{"formula": "BiSbI6", "sg": "P312", "xc": "MACE-MPA-0+D3(BJ) (machine-learned potential)", "remark": "without LO-TO splitting", "highest optical phonon frequency at Γ [1/cm]": 161}
{"formula": "RuCuAl4", "sg": "P4/mmm", "xc": "SevenNet-0 (machine-learned potential)", "remark": "without LO-TO splitting", "highest optical phonon frequency at Γ [1/cm]": 279}
{"formula": "BiSbSe3", "sg": "R3m", "xc": "MACE-MPA-0+D3(BJ) (machine-learned potential)", "remark": "without LO-TO splitting", "highest optical phonon frequency at Γ [1/cm]": 202}
{"formula": "BaSeS", "sg": "Cc", "xc": "PET-OMat-S (machine-learned potential)", "remark": "without LO-TO splitting", "highest optical phonon frequency at Γ [1/cm]": 346}